SbAsTe3 [P1]
functional: r2SCAN+rVV10
crystal density: 5.93 g cm⁻³
E_coh per atom: 2.66 eV atom⁻¹